First-principles data

crystal, system, method, mean bond length ⟨r⟩ of the stretching bonds [Å], Cartesian harmonic force constant k coupling the two atoms along their bond [eV/Å²]
hydroxylated (101) face of α-cristobalite SiO2 with 4.9 OH nm⁻² present as single silanols, "band of the symmetric Ge-O stretch of OH bonded to Ge (one mode per cell) at the reacting site before the step Ge-O-H* + Hf(NMe2)4 → Ge-O-Hf(NMe2)3* + HNMe2 (earlier: GeCl4 binds at O-H and loses Cl as HCl, then H2O replaces the grafted group's Cl with OH, releasing HCl (three times)), cell area 1.6 nm²", r²SCAN+rVV10, 1.766, 21.7